Crystal; Symmetry; System; expt.; Method; Result
K3NaPd2As4; Pmmn; -; -; r2SCAN+rVV10; volume 25.7 Å³ per atom
AuNbI6; R-3; -; -; DFT (r2SCAN); formation energy -0.34 eV per atom
Rb2LiScF6; Fm-3m; -; -; DFT (r2SCAN); volume 14.3 Å³ per atom
PbCu2O4; I4_1/a; -; -; r2SCANh; "largest atomic moment 0.66 μB; magnetisation 0.00 T; lead of parallel spins over the best other order -2 meV per magnetic atom"
CoFeF7; Imma; -; -; r2SCAN+U; net magnetic moment 0.00 μB per atom
EuRhGa3; Cmcm; -; -; DFT (r2SCAN); formation energy -0.69 eV per atom
BaSr2Sb2; P-3m1; -; -; DFT (PBE); "density 4.29 g/cm³; energy above competing phases -8 meV/atom; cohesive energy 3.15 eV/atom"
Lu2Sn2O7; Fd-3m; -; -; a fit to the RPA's screening (on r2SCAN's bands); inverse range of the screening 1.46 Å⁻¹
BaLuInBr6; P-31c; -; -; DFT (PBE); calculated band gap 3.73 eV
RbGdF4; P-6; -; -; DFT (PBE); formation energy -3.58 eV per atom
Cu3CrF12; P2_1/m; -; -; r2SCAN+U; volume 11.8 Å³ per atom
LaNiAs; I41md; no spin; -; DFT (PBE); "density 7.27 g/cm³; cohesive energy 5.05 eV/atom; states at Fermi level 0.60 per eV per atom"
CaB2O4; Ama2; no spin; CaB2O4 (calciborite, Pccn): density 2.89 g/cm³ (calculated from X-ray cell); DFT (PBE); "density 2.87 g/cm³; cohesive energy 6.51 eV/atom"
CaBeVN3; P21/c; -; -; DFT (r2SCAN); calculated band gap 2.03 eV
perovskite Mn2CrSbO6; -; -; -; a test of r2SCAN+U's magnetic order (no splitting calculated); mean altermagnetic splitting in HSE06 0.000 eV
Li2CoMn3O8; R3m; -; -; DFT (r2SCAN); "largest atomic moment 2.49 μB; magnetisation 0.52 T; lead of parallel spins over the best other order -57 meV per magnetic atom"